First-principles data

Task: estimate the HSE06+D3 result for TiSHBr (R3m).
Answer: calculated electronic band gap 1.90 eV

Q: What does DFT-r2SCAN give for Al3 Pt1 Ru2 (P4/mmm) (P = 10 GPa)?
A: The calculated electronic band gap is 0.00 eV.

Task: estimate the DFT-r2SCAN result for SnCl3Br (Pmn21) (at 2 GPa).
Answer: calculated electronic band gap 3.23 eV

Q: What does DD-PBE0 give for H4 K2 Ni1 (I4/mmm)?
A: The calculated electronic band gap is 4.72 eV.

Task: estimate the DFT-HSE06 result for Bi2 Cu3 K1 Rb2 (R3̄m).
Answer: calculated electronic band gap 1.70 eV

Task: estimate the PBEsol+D3(BJ) result for orthorhombic zinc germanium dinitride (Pna2₁) (-1% strain applied along the [001] axis).
Answer: calculated electronic band gap 2.04 eV
In the lab, unstrained ZnGeN2 (orthorhombic, Pna21) shows a band gap of 3.3 eV.

Q: What does HSEsol give for bcc elemental antimony (P = 1 GPa)?
A: The calculated electronic band gap is 0.00 eV.
Measurements on Sb (amorphous) at ambient pressure find a band gap of 0.1 eV.

Q: What does DFT-HSE06 give for As4 Cd1 Cu1 Ge2 (I4̄) ((001) in-plane biaxial strain of +2.4%, no out-of-plane cell relaxation)?
A: The calculated electronic band gap is 0.00 eV.

Q: What does DFT-HSE06 give for Li1 P1 Se1 Te1 (R3m)?
A: The calculated electronic band gap is 0.36 eV.

Task: estimate the DD-r²SCANH result for Ge1 O6 Pb1 Ti2 (Fm3̄m) (P = 8 GPa).
Answer: calculated electronic band gap 2.86 eV

Task: estimate the PBEsol+DMFT result for Sc4RhAu2Ga (R-3m).
Answer: calculated electronic band gap 0.00 eV

Q: What does DFT-HSE06 give for Au1 F6 V1 (R3̄) (uniaxial [0001] strain of +3%, laterally clamped)?
A: The calculated electronic band gap is 1.98 eV.

Q: What does DFT-HSE06 give for Hg1 Na1 S1 (C2/m) (at the lattice parameters of NaHgSe) (remark: doubtful: it relaxed to a cell whose proportions differ from the given one's by over 8%)?
A: The calculated electronic band gap is 2.83 eV.

Q: What does DFT-HSE06 give for Nb1 O3 Pb1 (Pm3̄m) (at the lattice parameters of PbTiO₃)?
A: The calculated electronic band gap is 0.00 eV.

Q: What does DFT-HSE06 give for F1 Pb1 Sb1 Zn1 (P4/nmm)?
A: The calculated electronic band gap is 0.00 eV.

Task: estimate the DFT-HSE06 result for Ag2 S2 Te1 Ti1 (Cmc2₁).
Answer: calculated electronic band gap 1.50 eV

Task: estimate the DD-RSH-CAM result for Ba1 Pt1 S6 Te1 (P312).
Answer: calculated electronic band gap 1.51 eV

Q: What does DFT-r2SCAN give for Ru2RhNi2Ga5 (R-3m) (+1% uniaxial strain along [0001])?
A: The calculated electronic band gap is 0.00 eV.

Q: What does DFT-HSE06 give for Ge6SnSe8 (R-3) (+1.2% shear strain between [1-100] and [0001])?
A: The calculated electronic band gap is 0.86 eV.

Task: estimate the DFT-HSE06 result for Au1 Cu1 In8 Ni2 (P422).
Answer: calculated electronic band gap 0.00 eV

Task: estimate the TPSSh result for C₁₀H₁₀O₄Se₂ (P1̄).
Answer: calculated electronic band gap 3.65 eV

Task: estimate the DFT-HSE06 result for Hf2 Li4 S1 Se5 (Pm).
Answer: calculated electronic band gap 1.66 eV

Q: What does DFT-PBEsol give for As2 Bi3 Sb1 Y6 (C2/m) (-3% strain applied along the [100] axis)?
A: The calculated electronic band gap is 0.00 eV.

Q: What does DFT-PBEsol give for Cr5 Ti3 (Im3̄m) (at the lattice parameters of V₃Cr₅)?
A: The calculated electronic band gap is 0.00 eV.

Task: estimate the r²SCAN+rVV10 result for C₄H₅ClN₂O₄ (P2₁/c).
Answer: calculated electronic band gap 3.35 eV

Task: estimate the DFT-HSE06 result for In2 Mo1 O8 Sb1 (Cmmm).
Answer: calculated electronic band gap 2.15 eV

Q: What does r²SCANh give for CuAu-type copper indium disulfide?
A: The calculated electronic band gap is 1.01 eV.
When CuInS2 (chalcopyrite, I-42d) is measured, the band gap is 1.54 eV (298 K).

Q: What does LDA (VWN) give for gamma-TiAl (P4/mmm) (+1% uniaxial strain along [001], other dimensions held)?
A: The calculated electronic band gap is 0.00 eV.
Measurements on unstrained TiAl (phase not stated) find a band gap of 0 eV (metallic, no gap).

Q: What does TASK give for Nb2 Ta1 W5 (Amm2)?
A: The calculated electronic band gap is 0.00 eV.

Task: estimate the revTPSS result for cobalt disilicide (Pnnm).
Answer: calculated electronic band gap 0.00 eV

Q: What does TASK give for boron monoselenide (R3̄m)?
A: The calculated electronic band gap is 2.74 eV.

Task: estimate the DFT-HSE06 result for Mn1 Pd8 (I4/mmm) (-1% equibiaxial strain in (110)).
Answer: calculated electronic band gap 0.00 eV